DFT results

formula; space group; case; method; remark; result
LiTlZnSe2; C2/m, monoclinic; -; DFT (r2SCAN); -; ΔHf -0.88 eV per atom
ordered Mg0.4Zn0.6S; C2, monoclinic; -; hybrid DFT (HSE06); -; "GH 27.69 GPa; Young's modulus (Voigt–Reuss–Hill average) 73.18 GPa; isotropic Poisson ratio (VRH) 0.321; aggregate compressional wave velocity VP 5.735 km s⁻¹; transverse sound velocity vt of the polycrystalline aggregate 2.943 km s⁻¹; θD from the mean sound velocity 355.5 K"
Fr2AgAsBr6; Fm-3m, cubic; barium-on-francium substitution, 1-in-8 replacement; DFT-PBEsol; -; "computed largest Eg near the Fermi energy 0.618 eV; computed HOMO-LUMO energy gap ΔEHL 0.000 eV"
CoCrFeO4; Imma; neutral Cr vacancy, 28-atom cell; HISS; "not the ground state; doubtful: the run may have ended in a false, metastable or unconverged electronic or spin state"; total magnetic moment per cell 38 μ_B
Sc3AuIn2; P4/mmm, tetragonal; (101) surface plane, 12.7 Å thick film; DFT (r2SCAN); -; electronic density of states near the Fermi level (within about 0.2 eV) 0.632 states/eV per atom
Y5PdCu4; P4/mmm; (110) surface, 9.7 Å film; DFT-PBEsol; -; E_vac − EF 3.25 eV
Pt5Ag6; C2/m, monoclinic; -; EAM (force field); -; bulk modulus 171 GPa
Mg3Si2; -; (100) film, about 8 Å thick; DFT-PBEsol; -; E_vac − EF 3.86 eV
SrMg4; I4/m, tetragonal; -; PET-OMAD-S (machine-learned potential); -; lowest zone-centre optic mode frequency (negative when imaginary) 67.00 1/cm
Ba2GaBi5; I4mm; In substituting for Ga, 1 in 4; SG4; doubtful; electronic density of states near the Fermi level (within about 0.4 eV) 0.489 states/eV per atom
Zr11ScNb2Rh10; Cm, monoclinic; -; SG4; -; electronic density of states near the Fermi level (within about 0.4 eV) 0.761 states/eV per atom
Hf2WTiC4; R3m, rhombohedral; oxygen-on-carbon substitution (next to 3 Hf and 3 W), 1-in-16 replacement; hybrid DFT (HSE06); -; electronic density of states near the Fermi level (within about 0.4 eV) 0.160 states/eV per atom
o-silicon diphosphide; Pnma, orthorhombic; freestanding sheet, 1 ML; HSE06+D3(BJ); -; conduction band minimum below the vacuum level 3.93 eV
BeZn2SSe2; Imm2, orthorhombic; -; DFT-PBEsol; -; "lowest zone-centre optic mode frequency (negative when imaginary) 70.86 1/cm; direction-averaged optical dielectric constant 6.574; n∞ (orientational average) 2.564"
Li6S2Se; I4/mmm, tetragonal; (101) surface plane, 7.9 Å thick film; vdW-DF; doubtful: it includes the strain energy of another functional's geometry; γ_surf 0.57 J m-2
TiPdGe; P31m, trigonal; chromium-on-titanium substitution, 1-in-9 replacement; r2SCAN+rVV10; -; energy of substitution 1.59 eV